Calculated properties

[rev-vdW-DF2] a bilayer of PtSSe (S-Pt-Se from the bottom) on PtS2 in AbC CaB stacking, sites lettered from the bottom, anions in capitals, strained to a common lattice (remark: not checked against measurements): electrostatic potential step (vacuum above minus below) = 698.7 mV
[rev-vdW-DF2] AbC/AbC-stacked SnSSe over HfSe2 (Se, Sn and S planes from the bottom up), sites lettered from the bottom, anions in capitals, strained to a common lattice (remark: not checked against measurements): electrostatic potential step (vacuum above minus below) = -367.7 mV, interlayer shear mode of rigid layers = 15.5 cm-1, interlayer breathing mode of rigid layers = 29.3 cm-1
[optB86b-vdW] bilayer of GaSe-type Ga2SeTe (Se-Ga-Ga-Te from the bottom) on SnSe2 in AbC BccB stacking, sites lettered from the bottom, anions in capitals, strained to a common lattice (remark: not checked against measurements; rough, as the gap is nearly or fully closed): electrostatic potential step (vacuum above minus below) = 518.4 mV, interlayer shear mode of rigid layers = 13.4 cm-1, interlayer breathing mode of rigid layers = 25.3 cm-1
[HSE06-D3(BJ) on r²SCAN+rVV10 geometries] HfSSe/SnS2 heterobilayer (top/bottom) in AbC/CaB stacking, upper layer Se-Hf-S bottom to top, sites lettered from the bottom, anions in capitals, strained to a common lattice (remark: not checked against measurements): electrostatic potential step (vacuum above minus below) = -26.2 mV
[optB86b-vdW] AbC/AbC-stacked PtSSe over HfS2 (S, Pt and Se planes from the bottom up), sites lettered from the bottom, anions in capitals, strained to a common lattice (remark: not checked against measurements): electrostatic potential step (vacuum above minus below) = 568.8 mV, interlayer shear mode of rigid layers = 19.6 cm-1, interlayer breathing mode of rigid layers = 30.0 cm-1
[optB86b-vdW] bilayer of PtSSe (S-Pt-Se from the bottom) midway between AbC AbC and AbC BcA stacking, sites lettered from the bottom, anions in capitals (remark: not checked against measurements): electrostatic potential step (vacuum above minus below) = 1201.3 mV
[optB86b-vdW] AbA-CaC-stacked bilayer of Janus H-MoSTe (Te-Mo-S, bottom to top) on MoSe2, sites lettered from the bottom, anions in capitals, strained to a common lattice (remark: not checked against measurements): electrostatic potential step (vacuum above minus below) = -1272.7 mV, interlayer shear mode of rigid layers = 18.0 cm-1, interlayer breathing mode of rigid layers = 28.8 cm-1
[HSE06-D3(BJ) on r²SCAN+rVV10 geometries] a parallel bilayer of CdI2-type ZnBr2 on SnSe2 in AbC BcA stacking, sites lettered from the bottom, anions in capitals, strained to a common lattice (remark: not checked against measurements): electrostatic potential step (vacuum above minus below) = 70.8 mV
[HSE06-D3(BJ) on r²SCAN+rVV10 geometries] a 6-layer stack of WS2 in AbA CaC BcB CaC AbA BcB stacking, sites lettered from the bottom, anions in capitals (remark: not checked against measurements): electrostatic potential step (vacuum above minus below) = -49.5 mV, out-of-plane 2D polarization (positive upward) = -0.438 pC/m
[rev-vdW-DF2] a bilayer of ZrSSe (S-Zr-Se from the bottom) on PtSe2 in AbC CbA stacking, sites lettered from the bottom, anions in capitals, strained to a common lattice (remark: not checked against measurements): electrostatic potential step (vacuum above minus below) = -256.5 mV
[rev-vdW-DF2] bilayer of GaSe-type GaInS2 (S-In-Ga-S from the bottom) on PtSe2 in AbC AccA stacking, sites lettered from the bottom, anions in capitals, strained to a common lattice (remark: not checked against measurements): electrostatic potential step (vacuum above minus below) = 409.3 mV, interlayer shear mode of rigid layers = 16.1 cm-1, interlayer breathing mode of rigid layers = 26.1 cm-1
[rev-vdW-DF2] a bilayer of ZrSSe (S-Zr-Se from the bottom) on GaSe in AbbA AbC stacking, sites lettered from the bottom, anions in capitals, strained to a common lattice (remark: not checked against measurements): electrostatic potential step (vacuum above minus below) = -230.1 mV